Calculated properties

According to optB86b-vdW, Pb2HgBr6 in R-3, No. 148 has a density ρ of 6.09 g/cm³ and an E_hull (compound itself excluded from the hull) of 31 meV atom⁻¹.

At the r2SCAN+rVV10 level, HgAsO3 in P-31m, No. 162 shows a density ρ of 6.91 g/cm³, an E_hull (compound itself excluded from the hull) of -8 meV atom⁻¹ and a cohesive energy of 3.56 eV atom⁻¹.

According to r2SCAN meta-GGA, ZnSbAs in Pna21, No. 33 has a density ρ of 5.38 g/cm³, an E_hull (compound itself excluded from the hull) of 34 meV atom⁻¹ and a cohesive energy of 2.42 eV atom⁻¹.

According to r2SCAN meta-GGA, SnSeS in P21/m, No. 11 has a density ρ of 4.84 g/cm³, an E_hull (compound itself excluded from the hull) of 5 meV atom⁻¹ and a cohesive energy of 3.37 eV atom⁻¹.

At the GGA-PBEsol level, CaCu3Ga2 in Cmmm shows a density ρ of 6.59 g/cm³ and a DOS at EF of 0.40 per eV per atom.

At the optB86b-vdW level, rhombohedral antimony(III) telluride in R-3m, No. 166 shows a density ρ of 6.38 g/cm³ and an E_hull (compound itself excluded from the hull) of -30 meV atom⁻¹. Experiment gives it a density of 6.44 g/cm³ (tetradymite).

At the r2SCAN meta-GGA level, RbKSiO3 in P21, No. 4 shows a density ρ of 3.33 g/cm³ and a cohesive energy of 4.96 eV atom⁻¹.

At the r2SCAN+rVV10 level, CsBi(SO4)2 in P-3, No. 147 shows a density ρ of 4.44 g/cm³, an E_hull (compound itself excluded from the hull) of 10 meV atom⁻¹ and a cohesive energy of 4.39 eV atom⁻¹.

According to r2SCAN meta-GGA, Ba2CuPtF2 in R3m, No. 160 has a density ρ of 7.05 g/cm³, a cohesive energy of 4.85 eV atom⁻¹ and a DOS at EF of 0.182 per eV per atom.

According to r2SCAN meta-GGA, niobium dioxide bromide in Cmcm, No. 63 has a density ρ of 4.24 g/cm³, an E_hull (compound itself excluded from the hull) of 185 meV atom⁻¹ and a cohesive energy of 5.53 eV atom⁻¹.

At the r2SCAN meta-GGA level, Tl5Sn3 in Cmcm, No. 63 shows a density ρ of 8.81 g/cm³, a cohesive energy of 2.44 eV atom⁻¹ and a DOS at EF of 0.443 per eV per atom.

At the r2SCAN meta-GGA level, BiTaO2F4 in I-4m2 shows a density ρ of 7.53 g/cm³ and a cohesive energy of 5.26 eV atom⁻¹.

According to r2SCAN meta-GGA, Tl2SrO2 in P-3m1 has a density ρ of 8.23 g/cm³, an E_hull (compound itself excluded from the hull) of -32 meV atom⁻¹ and a cohesive energy of 3.95 eV atom⁻¹.

At the r2SCAN meta-GGA level, ErRhO3 in Pnma, No. 62 shows a density ρ of 9.48 g/cm³ and an E_hull (compound itself excluded from the hull) of -49 meV atom⁻¹.

At the r2SCAN+rVV10 level, lithium metagermanate in Cmc21, No. 36 shows a density ρ of 3.57 g/cm³, an E_hull (compound itself excluded from the hull) of 25 meV atom⁻¹ and a cohesive energy of 4.80 eV atom⁻¹. As measured, Li2GeO3 (Cmc21) has a density of 3.53 g/cm³ (orthorhombic).

At the r2SCAN+D4 level, GST-225 in Cm, No. 8 shows a density ρ of 6.15 g/cm³. Experiment gives Ge2Sb2Te5 (trigonal, P-3m1) a density of 6.441 g/cm³ (X-ray density).

At the r2SCAN+rVV10 level, NbP2 in C2/m shows a density ρ of 5.36 g/cm³, an E_hull (compound itself excluded from the hull) of -26 meV atom⁻¹, a cohesive energy of 5.41 eV atom⁻¹ and a DOS at EF of 0.04 per eV per atom. Experimentally, NbP2 (C2/m) has a density of 5.392 g/cm³ (X-ray).

At the r2SCAN+U level, NaLi2FeF6 in R3, No. 146 shows a density ρ of 3.16 g/cm³.

At the r2SCAN meta-GGA level, Ba3In2WO9 in P-3m1, No. 164 shows a density ρ of 7.42 g/cm³, an E_hull (compound itself excluded from the hull) of 8 meV atom⁻¹ and a cohesive energy of 5.57 eV atom⁻¹.

At the r2SCAN meta-GGA level, RuP2 in Fm-3m shows a density ρ of 6.04 g/cm³, an E_hull (compound itself excluded from the hull) of 489 meV atom⁻¹, a cohesive energy of 4.56 eV atom⁻¹ and a DOS at EF of 0.43 per eV per atom. In experiments on RuP2 (Pnnm), the density is 6.261 g/cm³ (x-ray).

According to r2SCAN meta-GGA, LiPdZnGe in F-43m has a density ρ of 7.38 g/cm³, a cohesive energy of 3.17 eV atom⁻¹ and a DOS at EF of 0.22 per eV per atom.

At the r2SCAN+rVV10 level, Nb2B2C in P63/mmc, No. 194 shows a density ρ of 7.19 g/cm³, a cohesive energy of 7.47 eV atom⁻¹ and a DOS at EF of 0.23 per eV per atom.

According to r2SCAN meta-GGA, Rb2PbGeCl6 in Pc, No. 7 has a density ρ of 3.43 g/cm³, an E_hull (compound itself excluded from the hull) of 34 meV atom⁻¹ and a cohesive energy of 3.20 eV atom⁻¹.

At the r2SCAN meta-GGA level, Be2BrF3 in P21, No. 4 shows a density ρ of 2.95 g/cm³, an E_hull (compound itself excluded from the hull) of 13 meV atom⁻¹ and a cohesive energy of 4.83 eV atom⁻¹.

At the r2SCAN meta-GGA level, β-gallium(II) sulfide shows a density ρ of 3.75 g/cm³, an E_hull (compound itself excluded from the hull) of -94 meV atom⁻¹ and a cohesive energy of 3.67 eV atom⁻¹. In experiments on it, the density is 3.86 g/cm³ (hexagonal (lamellar)).

At the r2SCAN meta-GGA level, Na4MgCr3O12 in Ia-3, No. 206 shows a density ρ of 3.12 g/cm³, an E_hull (compound itself excluded from the hull) of -5 meV atom⁻¹ and a cohesive energy of 4.66 eV atom⁻¹.

At the r2SCAN+rVV10 level, ThSnAs in P4/nmm shows a density ρ of 9.03 g/cm³, an E_hull (compound itself excluded from the hull) of 43 meV atom⁻¹, a cohesive energy of 5.32 eV atom⁻¹ and a DOS at EF of 0.58 per eV per atom.

At the GGA-PBEsol level, Li2CoRhO4 in R-3m shows a density ρ of 5.79 g/cm³.

According to r2SCAN+rVV10, SrAgI in P-3m1, No. 164 has a density ρ of 4.99 g/cm³, an E_hull (compound itself excluded from the hull) of 84 meV atom⁻¹, a cohesive energy of 3.21 eV atom⁻¹ and a DOS at EF of 0.28 per eV per atom.

According to r2SCAN+rVV10, NASICON-type silver zirconium phosphate has a density ρ of 3.71 g/cm³, an E_hull (compound itself excluded from the hull) of -16 meV atom⁻¹ and a cohesive energy of 6.10 eV atom⁻¹.

At the r2SCAN+rVV10 level, BiThTe in Immm, No. 71 shows a density ρ of 9.35 g/cm³, an E_hull (compound itself excluded from the hull) of 26 meV atom⁻¹, a cohesive energy of 4.87 eV atom⁻¹ and a DOS at EF of 0.15 per eV per atom.

At the r2SCAN meta-GGA level, Hg6(PF6)Te4F3 in P1, No. 1 shows a density ρ of 5.50 g/cm³, an E_hull (compound itself excluded from the hull) of 27 meV atom⁻¹ and a cohesive energy of 2.62 eV atom⁻¹.